[PET-OMat-S (machine-learned potential)] cubic Ba2TiSnO6 [Fm-3m], ε_biax = +1.2% in the (001) plane: lowest optical phonon at the zone centre (negative if imaginary) = 113.0 cm⁻¹
[DFT (PBEsol)] monoclinic HfTiO4 (hafnium titanate) [Pc], ε_biax = -2.4% in the (001) plane: lowest optical phonon at the zone centre (negative if imaginary) = 127.4 cm⁻¹
[DFT (PBEsol)] cubic SiGe3C4 [P-43m], ε_biax = +3% in the (111) plane: lowest optical phonon at the zone centre (negative if imaginary) = 206.3 cm⁻¹, mean electronic relative permittivity = 8.149, long-wavelength refractive index (mean over directions) = 2.855
[PET-OMAD-S (machine-learned potential)] trigonal ScInAlN3 [P3m1]: lowest optical phonon at the zone centre (negative if imaginary) = 132.8 cm⁻¹
[DFT (PBEsol)] sulvanite copper niobium selenide: lowest optical phonon at the zone centre (negative if imaginary) = 73.11 cm⁻¹, mean electronic relative permittivity = 7.819, long-wavelength refractive index (mean over directions) = 2.796, birefringence (extraordinary less ordinary index) = 0.000
[PET-OMat-S (machine-learned potential)] cubic InTe (indium monotelluride) [Fm-3m], uniaxial strain ∥ [001]: -3%, transverse dimensions constant: lowest optical phonon at the zone centre (negative if imaginary) = 62.58 cm⁻¹
[MACE-MPA-0 (machine-learned potential)] tetragonal Al3InN4 [I4/mmm]: lowest optical phonon at the zone centre (negative if imaginary) = 90.67 cm⁻¹
[PET-OMat-S (machine-learned potential)] trigonal Zr3Nb3C4 [P3m1]: lowest optical phonon at the zone centre (negative if imaginary) = -47.54 cm⁻¹
[CHGNet 0.3.0 (machine-learned potential)] tetragonal Ag2InSbO5 [P4mm]: lowest optical phonon at the zone centre (negative if imaginary) = 23.01 cm⁻¹
[MACE-MPA-0 (machine-learned potential)] Ba2ZnTeO6 [Fm-3m]: lowest optical phonon at the zone centre (negative if imaginary) = 110.8 cm⁻¹
[r2SCAN meta-GGA] Cr3Pb [Pm-3n] (remark: doubtful): lowest optical phonon at the zone centre (negative if imaginary) = 50.48 cm⁻¹
[PBEsol+D3(BJ)-ATM] tetragonal ZnSe (zinc selenide) [P4/nmm], ε_biax = -3% in the (001) plane: lowest optical phonon at the zone centre (negative if imaginary) = 88.23 cm⁻¹
[PET-OMAD-S (machine-learned potential)] IrAuGe2 [Pmn21]: lowest optical phonon at the zone centre (negative if imaginary) = 48.44 cm⁻¹
[SevenNet-l3i5 (machine-learned potential)] tetragonal Sr2ZrHfO6 [P4mm]: lowest optical phonon at the zone centre (negative if imaginary) = 43.71 cm⁻¹
[DFT (PBE)] γ-titanium monohydride [P4_2/mmc], ε_biax = -1.5% in the (001) plane: lowest optical phonon at the zone centre (negative if imaginary) = 193.5 cm⁻¹
[DFT (PBEsol)] orthorhombic WRe [Cmmm], ε_biax = +2% in the (100) plane (remark: doubtful: differences from other cells or methods may come from unequal k-meshes, smearings or other settings): lowest optical phonon at the zone centre (negative if imaginary) = 80.58 cm⁻¹
[WC] trigonal Hg2SSe [P3m1], ε_biax = -2% in the (0001) plane: lowest optical phonon at the zone centre (negative if imaginary) = 18.14 cm⁻¹
[DFT (PBEsol)] rhombohedral GaAlAsSb [R3m], ε_biax = +2.4% in the (0001) plane: lowest optical phonon at the zone centre (negative if imaginary) = 49.86 cm⁻¹
[DFT (PBEsol)] tetragonal Na3VO4 (sodium orthovanadate) [I-42m], ε_biax = +0.8% in the (001) plane: lowest optical phonon at the zone centre (negative if imaginary) = 134.2 cm⁻¹, mean electronic relative permittivity = 2.677, long-wavelength refractive index (mean over directions) = 1.636, birefringence (extraordinary less ordinary index) = -0.005
[MACE-MPA-0 (machine-learned potential)] cubic Rh4Ti3Al [Im-3m]: lowest optical phonon at the zone centre (negative if imaginary) = 53.08 cm⁻¹
[PET-OMAD-S (machine-learned potential)] monoclinic WMo3N4 [C2/m]: lowest optical phonon at the zone centre (negative if imaginary) = -72.07 cm⁻¹
[MACE-MPA-0 (machine-learned potential)] tetragonal Fe4Pt5Ni7 [P-4m2]: lowest optical phonon at the zone centre (negative if imaginary) = 61.53 cm⁻¹
[PET-OMat-S (machine-learned potential)] cubic TiAs (titanium arsenide) [Fm-3m], ε_biax = -1.5% in the (001) plane: lowest optical phonon at the zone centre (negative if imaginary) = 246.7 cm⁻¹
[r2SCAN meta-GGA] wurtzite AlN [P63mc], +2.4% biaxial strain in the (0001) plane: lowest optical phonon at the zone centre (negative if imaginary) = 257.2 cm⁻¹, mean electronic relative permittivity = 4.262; vs experimental value: unstrained AlN (P63mc): electronic permittivity 4.6